We ran LDA on a N_{C} center in a sheet of YCI (12.5% N-doped) and found that its density of states within about 0.4 eV of the Fermi level is 0.232 states/eV per atom.